DFT results

With r²SCAN on HSE06 geometries, we obtain for Li_Al–Ca_Al in wurtzite aluminum nitride (charge -2, spin 1/2, about Cs symmetry, nucleus: N with 4 Al at 1.86 to 1.92 Å, 2.81 Å from the atom with the most spin, mean of 2 alike) a ¹⁴N nuclear quadrupole coupling constant of -0.32 MHz and a local spin population from Voronoi analysis of 0.033 electrons.